Simulation summary

a tetragonal Ru3VSi2(110) slab (space group P4/mmm) (4.1-Å-thick slab) was studied in GGA-PBEsol, where its mean nearest-neighbour (NN) spacing equals 2.471 Å, its z_max − z_min of the slab's atomic positions equals 2.091 Å and its shortest interatomic distance equals 2.444 Å.
Within r2SCAN+SOC, a neutral Mg-on-Rh antisite in Mg2RhAu (space group P4/mmm) (32-atom cell, from the pure elements) (remark: doubtful: it includes the strain energy of another functional's geometry) is found to have a ΔEf of 1.21 eV.
tetragonal SnAg4Au4 (space group I4/mmm) was studied in MS-B86bl, where its DOS near EF (about ±0.4 eV) equals 0.283 states/eV per atom.
Pt3Ni4 (space group R3m) was studied in MEAM (force field), where its lowest zone-centre optic mode frequency (negative when imaginary) equals 43.76 cm-1.
Within LAK, a vanadium atom occupying a germanium lattice site in chalcopyrite magnesium germanium diarsenide (1 out of 8) is found to have a total spin magnetic moment of the cell of 1 μB and a largest on-site spin moment of 1.243 μB.
a trigonal Pt2Ir(10-10) slab (space group P-3m1) (7.2-Å-thick slab) was studied in DFT-LDA (remark: doubtful), where its DOS near EF (about ±0.2 eV) equals 1.480 states/eV per atom.
monoclinic Ta2Ti2Ge3Si5 (space group C2) was studied in r2SCAN+rVV10, where its DOS near EF (about ±0.4 eV) equals 0.296 states/eV per atom.
Within r²SCAN, Cu_Cd (site 1 of 2) in monoclinic Zn3Cd2MgO6 (space group Pm) (1 out of 4) is found to have a total spin magnetic moment of the cell of 1 μB and a largest on-site spin moment of 0.651 μB.